r²SCAN predicts that Nb4InB2S (space group P-6m2) has an Im ε_inter at ħω = 3 eV of 18 and an Im ε_inter at ħω = 5 eV of 12.